First-principles data

[DFT-r2SCAN] ScIn3S6 [P21/m], neutral In vacancy (site 2 of 3), 40-atom supercell: largest local magnetic moment (spin contribution) = 0.367 Bohr magnetons
[r2SCAN+rVV10] RbMgMnCl6 [C2], (100) surface, 13.0 Å film: largest local magnetic moment (spin contribution) = 3.755 Bohr magnetons
[DFT-PBEsol] CsScMnBr6 [P312], (11-20) surface, 13.6 Å film: largest local magnetic moment (spin contribution) = 4.460 Bohr magnetons
[r2SCAN+rVV10] VTe2 [R3m], 2D sheet, 4L: largest local magnetic moment (spin contribution) = 1.239 Bohr magnetons
[DFT-PBEsol] Mg12PSe11 [R3m]: largest local magnetic moment (spin contribution) = 0.415 Bohr magnetons
[DD-r2SCANH] Rh2O3(II)-type Al2O3, Mo-on-Al substitution, x_Mo = 12.5% (remark: doubtful: differences from other cells or methods may come from unequal k-meshes, smearings or other settings): largest local magnetic moment (spin contribution) = 1.900 Bohr magnetons
[r2SCAN+rVV10] SrMn2Sb2 [P-3m1]: largest local magnetic moment (spin contribution) = 4.261 Bohr magnetons
[LAK] K2NaInAs2 [C2/c], neutral K on the In site, 24-atom supercell: largest local magnetic moment (spin contribution) = 0.216 Bohr magnetons
[LDA+U] H4MnPO5F [P-1]: largest local magnetic moment (spin contribution) = 4.659 Bohr magnetons
[DFT (LDA)] Fe2Co3Ge [P-3m1], neutral Ge vacancy, 36-atom supercell: largest local magnetic moment (spin contribution) = 2.639 Bohr magnetons
[HSE12s] Li14MnCuO9 [P3]: largest local magnetic moment (spin contribution) = 4.030 Bohr magnetons
[DFT-r2SCAN] Gd3Au3Bi4 [I-43d], Sn-on-Bi substitution, 1 out of 16: largest local magnetic moment (spin contribution) = 7.094 Bohr magnetons